First-principles data

crystal	space group	functional	calculated smallest direct gap [eV]
monoclinic La$_{2}$LuO$_{6}$Y	Pm	HSE06	5.694